Simulation summary

## BaCa2MnPHF4 in R3m
r²SCAN results
volume per atom: 16.5 Å³ per atom